We ran self-consistent phonons (a learned potential corrected by r2SCAN, on DFT's structure as the potential relaxed it when warm) on Ag2GaBS4 [I-4] and found that its temperature above which the structure is dynamically stable by SCPH with a machine-learning potential corrected to r2SCAN is 0.0 K, its degree of anharmonicity σ at room temperature from SCPH with a machine-learned potential corrected to r2SCAN, neglecting zero-point vibrations is 0.25, its lowest cell-doubling ω_static (SCPH, 300 K, r2SCAN-corrected MLP) is 34 cm^-1, its static SCPH frequency of the lowest zone-center optical mode at room temperature using an r2SCAN-corrected MLIP is 34 cm^-1, its static ω of the lowest optical phonon at Γ (if polar, T = 300 K, SCPH, r²SCAN-corrected ML potential) is 34 cm^-1 and its static frequency of the softest supercell mode at room temperature from SCPH with an r2SCAN-corrected MLIP is 27 cm^-1.
When LiNiMnO4 [Imma] (temperature: 300, grain: 20, mass of: Mn, mass: 120.0) is calculated with Boltzmann equation in r2SCAN+U, with Mn's mass set to 120 (remark: without scattering by spins), the directionally averaged κ_L at room temperature from the r2SCAN+U phonon BTE with one element's mass altered is 20.16 W m-1 K-1, the largest principal value of the r2SCAN+U BTE lattice thermal conductivity tensor at room temperature after mass substitution on one element is 25.50 W m-1 K-1, the lattice thermal conductivity along the least conductive direction at room temperature (BTE, r2SCAN+U, atomic mass of one element modified) is 15.85 W m-1 K-1, the κ_L,max/κ_L,min at room temperature with the mass of one element modified (r²SCAN+U, BTE) is 1.61, the isotopically pure κ_lat at room temperature (orientational average, phonon BTE, r²SCAN+U, mass substitution on one element) is 20.45 W m-1 K-1 and the r²SCAN+U phonon BTE thermal conductivity in the a direction at room temperature with a modified mass for one atomic species is 19.14 W m-1 K-1.
When Mg2AsN3 [Cmc21] is calculated with a calculation of effective masses (r2SCAN on HSE06's structure, without spin-orbit coupling), the energy separation between the highest and second-highest valence bands at the VBM k-point is 0.00 eV.
We ran r2SCAN+U+rVV10 on FeVSbO6 [P42nm] and found that its volume is 10.6 Å3/atom.
We ran PBEsol on Sm2SiO4Se [Pbcm] (temperature: 300) and found that its lattice thermal conductivity κ_l parallel to c at room temperature from Boltzmann transport calculations with the PBEsol functional is 2.05 W m-1 K-1.
We ran B3LYP, of the electrons alone, at long wavelengths on Ti2GeO6 [P-31m] and found that its optical birefringence is 0.277 and its refr. index is 2.374.
When La3Te [Pnma] is calculated with r²SCAN, the formation energy per atom is -0.89 eV atom⁻¹.
We ran r2SCAN+rVV10 on NdMgBi2 [P4/nmm] (no spin) and found that its G-modulus is 26 GPa and its modulus of elasticity is 66.5 GPa.
When Hf4TiN4 [I4/m] (wavelength: 633, thickness: 10) is calculated with PBEsol, the lowest principal plasma energy is 2.73 eV, the intermediate principal plasma energy normalized to the largest is 1, the R at 633 nm is 67 %, the negative of the ratio of the real to the imaginary part of the permittivity at 633 nm is 0.32, the L* colour parameter is 85 and the colour coordinate a* is -3.
When Hg2ZnTe2S [Cmc21] is calculated with r2SCAN+rVV10, the K_0 is 52 GPa.
When rhombohedral C60 polymer (carbon) is calculated with r2SCAN+rVV10, the ρ is 2.02 g/cm³, the energy above the lowest-energy combination of other phases is 436 meV per atom and the atomisation energy per atom is 7.27 eV atom⁻¹. Measurements on C (graphite, P63/mmc) find a density of 2.2 g/cm³ (single crystal). Measurements on C (phase not stated) find a cohesive energy of 7.37 eV per atom.
We ran PBEsol on Tb2Co3Ge5 [Ibam] (wavelength: 633, thickness: 10) and found that its lowest principal plasma energy is 2.30 eV, its intermediate principal plasma energy normalized to the largest is 0.92, its R at 633 nm is 45 %, its negative of the ratio of the real to the imaginary part of the permittivity at 633 nm is 0.00, its L* colour parameter is 74 and its colour coordinate a* is -2.
When ZnSnSbAs [Cc] is calculated with r²SCAN, the theoretical band gap is 0.13 eV.
We ran HSE06 on Ge8Te7S [R3m] and found that its theoretical band gap is 0.59 eV.
When the (001) surface of Hg5Pb [Pmmn] is calculated with r2SCAN+rVV10, the vacuum work function is 4.26 eV.
We ran Meep, on r2SCAN on Dy2CO [I41/amd] and found that its wire-grid polarisation extinction ratio for 193 nm light is 33.2 dB and its transmittance of the wire-grid polariser at a wavelength of 193 nm is 30 %.
When NbIn [P4/mmm] is calculated with r²SCAN, the net spin moment is 0.00 μ_B/atom.
When MoSi [P213] is calculated with anisotropic Eliashberg theory in r2SCAN, the r2SCAN superconducting critical temperature from the anisotropic Eliashberg equations with any spin–orbit coupling (SOC) correction applied is 11.5 K.
We ran r2SCAN+D4 on Ge3As2Te6 [R-3m] and found that its ρ is 6.28 g/cm³ and its energy above the lowest-energy combination of other phases is 43 meV per atom. In the lab, it shows a density of 6.29 g/cm³ (trigonal, X-ray density).
We ran phonons alone in r2SCAN, at 300 K on Nb5Al2C3 [R-3m] and found that its electron λ_mfp (300 K, r2SCAN, any SOC correction applied) is 8.7 nm and its phonon-limited electrical resistivity at room temperature is 29.34 μΩ cm.
When W3Al [Pm-3n] is calculated with r²SCAN, the ρ is 15.66 g/cm³, the energy above the lowest-energy combination of other phases is -13 meV per atom, the atomisation energy per atom is 6.97 eV atom⁻¹ and the total density of states (TDOS) at E_F is 0.39 per eV per atom.
When the (0001) surface of cadmium hafnate [R-3] is calculated with r²SCAN, the valence band maximum below the vacuum level is 6.05 eV.
We ran r²SCAN on antiperovskite Nd3PbN [Pm-3m] and found that its volume is 25.3 Å3/atom.
When ScInS3 [Cmc21] is calculated with HSE06, the theoretical minimum direct band gap is 2.78 eV.
We ran r2SCAN+U on Mg6HgMnO8 [P4/mmm] (remark: without scattering by spins) and found that its κ_L along a at room temperature (BTE, r2SCAN+U) is 4.30 W m-1 K-1, its b-axis κ_L at room temperature from the phonon BTE with r2SCAN+U is 4.30 W m-1 K-1, its phonon thermal conductivity in the c direction at room temperature from the BTE with r2SCAN+U force constants is 2.62 W m-1 K-1, its r2SCAN+U Boltzmann-transport lattice thermal conductivity κ_l along the highest-κ direction at room temperature is 4.30 W m-1 K-1 and its orientation-averaged κ_ph at room temperature with all elements monoisotopic (Boltzmann transport, r2SCAN with a Hubbard U correction) is 3.78 W m-1 K-1.
We ran r2SCAN+rVV10 on the (012) surface of HgGeS [Pmmn] and found that its specific surface energy is 0.30 J/m².
When D03 Ta3W is calculated with Eliashberg theory (on r2SCAN's linear response, with PBEsol's spin-orbit correction), the Sommerfeld coefficient γ (r2SCAN, SOC-corrected where applicable) is 15.63 mJ/(mol K²), the r2SCAN superconducting critical temperature from the anisotropic Eliashberg equations with any spin–orbit coupling (SOC) correction applied is 3.1 K, the electron-phonon coupling strength is 0.64, the isotropic Migdal–Eliashberg critical temperature is 3.0 K, the superconducting gap variation across the Fermi surface (r2SCAN, SOC-corrected where applicable) is 28 % and the clean-limit London penetration depth (r2SCAN, with any spin-orbit correction) is 31 nm.
When GaTi4N3 [P63/mmc] is calculated with phonons alone in r2SCAN, at 300 K, the electronic mean free path ℓ at room temperature calculated with r²SCAN is 10.7 nm.
We ran r²SCAN on SrAs2P [C2/m] and found that its ρ is 4.56 g/cm³, its energy above the lowest-energy combination of other phases is 11 meV per atom, its atomisation energy per atom is 3.47 eV atom⁻¹ and its total density of states (TDOS) at E_F is 0.01 per eV per atom.
When Tb7NiI12 [R-3] is calculated with r²SCAN (remark: 4f moments left out; the magnetic order is undecided), the net spin moment is 0.00 μ_B/atom.
We ran the Bethe-Salpeter equation for an X-ray absorption spectrum (on r2SCAN's bands) on Ho2CF2 [P-3m1] and found that its Bethe–Salpeter C 1s photoabsorption cross section at the lowest-energy peak is 2.30 Mb.
We ran r2SCAN+rVV10 on the (0001) surface of Na3Sr3GaP4 [P63mc] and found that its specific surface energy is 0.84 J/m².